Simulation summary

| compound | space group | case | theory | remark | result |
|---|---|---|---|---|---|
| amorphous oxide of In and Zn in the atomic ratio 1:1 | - | Zn atom (bonded to 4 O; 3.69 Å from the defect) at an O vacancy with one H 2.2 Å away (charge -1; as H on metal; the missing O was bonded to 2 In and 1 Zn; the metals nearest to the vacant site are In at 1.6 Å, In at 1.8 Å, Zn at 2.3 Å, In at 3.2 Å and In at 3.3 Å) | DFT-r2SCAN | such values missed their lab check; a learned potential made the glass; the structure isn't a minimum in HSE06; it may ionize in a larger cell; metals trap two of the electrons, and in HSE06 such forms are almost never as stable as charge +1 | ⁶⁷Zn quadrupole coupling constant (C_Q) -20.2 MHz; quadrupolar asymmetry parameter η_Q 0.66 |
| transition state of the gas-phase protolysis Rh(EtCp)(chd) + N2H4 → Rh(NH2NH)(chd) + EtCpH | - | singlet path; EtCpH: 1-ethylcyclopentadiene, chd: 1,3-cyclohexadiene | ωB97X-D3(BJ) | - | magnitude of the imaginary vibrational frequency 507 cm-1; Hirshfeld group charge Q of the atoms originating from the first reactant 0.14 e |
| alpha-quartz SiO2 | P3_221, trigonal | complex of a P dopant on a Si site and an interstitial H atom, net spin 0 μB at charge 0 and 1 μB at charge -1 | DFT-r2SCAN | one charge is never the lowest (negative U); one vibration describes it poorly; from an extrapolated curve; such values missed their lab check | S (q = -1, from the q = 0 geometry) 88 |
| monoclinic ZrO2 | - | complex of a Sc dopant on a Zr site and a Ta dopant on a Zr site, charge -1, spin 1/2, about C1 symmetry, nucleus: O with 1 Ta at 2.02 Å and 2 Zr at 2.09 to 2.15 Å, 2.02 Å from the atom with the most spin | DFT-HSE06 | - | ¹⁷O isotropic hyperfine coupling constant 4.33 MHz; anisotropic part b of the ¹⁷O hyperfine interaction (A∥ = a_iso + 2b) -2.71 MHz; quadrupolar coupling constant χ of oxygen-17 -1.54 MHz; electric field gradient asymmetry parameter 0.81; spin-up minus spin-down electron count in the atom's Voronoi cell 0.030 electrons; s-projected spin magnetization within the atom's PAW sphere -0.001 electrons |
| the gas-phase ion-pair formation e⁻ + WCl5(SMe) → WCl5⁻ + SMe⁺ (rearranged) + e⁻ | - | - | PBE0-D3(BJ)//ωB97X-D3(BJ) | not checked against measurements | thermochemical reaction threshold ΔE(0 K) 6.16 eV |
| N-decorated O vacancy near the interface of amorphous HfO2 on amorphous InGa3Zn2O8 | - | 0.7 Å into the amorphous InGa3Zn2O8 from interface 1 | HISS | one site in one model; a metastable level in HSE06; the glass itself may hold the carrier; includes a wider rearrangement of the stack; an unsure charge correction; the same calculation in HSE06 missed its lab check | (+5/+4) charge transition level above the VBM of amorphous InGa3Zn2O8 3.14 eV |
| hafnon (HfSiO4) | - | complex of a La dopant on a Hf site and an interstitial H atom, charge -1, spin 1/2, about C1 symmetry, nucleus: Hf with 8 O at 2.10 to 2.40 Å, 4.07 Å from the atom with the most spin | DD-PBE0 on HSE06 geometries | this charge is never the stable one; the isotropic part lacks core polarization | A_iso(¹⁷⁷Hf) 20.0 MHz; axial part (A∥ − A_iso)/2 of the ¹⁷⁷Hf hyperfine tensor 1.61 MHz |
| amorphous oxide of In and Ga in the atomic ratio 1:2 | - | Ga atom (bonded to 4 O; 3.54 Å from the defect) at an O vacancy holding one H (charge +1; as H on metal; the missing O was bonded to 3 Ga; nearest metals Ga at 1.6 Å, Ga at 2.8 Å, Ga at 2.9 Å, In at 3.1 Å and Ga at 3.5 Å) | DFT-r2SCAN | not checked against measurements; a learned potential made the glass; without the cell's charged background, about 0.2 eV higher per unit of positive charge; with the core hole its sign may differ | Ga 1s XPS binding energy shift (initial-state approximation) referenced to the mean of all Ga sites in the defect-free film 0.17 eV; initial-state ΔBE(Ga 1s) vs. the same atom without the defect 0.02 eV |
| the reaction Ru(cymene)(chd)* → Ru(cyclo[C(CH(CH3)2)CHCHC(CH2)CHCH])(chd)* + H* on Ru(0001) precovered with 7.5 O per nm² | - | 1.59 nm² cell, chd: 1,3-cyclohexadiene, cymene: p-cymene | harmonic transition-state theory on rev-vdW-DF2 | this method missed its lab check on clean surfaces' barriers; any barrier to entering the layer is left out; may be too fast, as any rise to the separated fragments isn't counted | log10 of the reactive uptake coefficient at 300 °C, excluding site blocking by the layer -0.1 |
| regular Si-O bond near the interface of HfO2/nitrided SiO2 on Si(001) | - | 1.4 Å into the amorphous SiO2 from interface 2, the first interface of SiO2 with HfO2, total charge 0, reaction: Si-O + H2O → Si-OH + H-O | r2SCAN+rVV10 | one path at one site in one model; not checked against measurements | TS energy referenced to the separated reactants, neutral site and gas-phase H2O 0.58 eV; energy change from the isolated neutral site and gaseous H2O to the final state 0.17 eV |
| 2D GeSe (monolayer, SnS prototype) | - | at +2% biaxial strain, in a form that is relaxed from a start with the two planes slid opposite ways, and the metals close together between the chalcogens, on the polar form's lattice | DFT-r2SCAN | not checked against measurements | ΔE vs. the polar structure -27.25 meV per 4-atom cell |
| Mo | Im-3m, cubic | Be diffusing by the vacancy mechanism, on Mo's site, paired with a vacancy of Mo | RPBE on r2SCAN geometries | the same calculation in r2SCAN missed its lab check on differences between solutes | E_a for diffusion, equilibrium c_v 3.95 eV; activation energy of diffusion at a fixed vacancy concentration 1.16 eV |